Computed values

crystal & symmetry & system & theory & result \\
\hline
Ag$_{4}$Cs$_{7}$ & C2/m, monoclinic & - & PBEsol & volume 75.2 Å³/atom \\
BaO$_{3}$Si & P2$_{1}$2$_{1}$2$_{1}$, orthorhombic & - & r2SCAN & shear modulus of elasticity 31 GPa; Young's modulus E 80 GPa \\
Ni$_{2}$Pd$_{3}$ & P4/m, tetragonal & - & r2SCAN & max. atomic moment 1.02 μ_B; magnetisation μ$_{0M}$ 0.49 T; abs((N_↑ − N_↓)/(N_↑ + N_↓)) at E$_{F}$ 80 %; energetic preference for ferromagnetism over the lowest-lying alternative ordering 17 meV per magnetic atom \\
Al4Ge3O12 & C2/m & (001) surface & r2SCAN & specific surface energy 0.98 J/m2 \\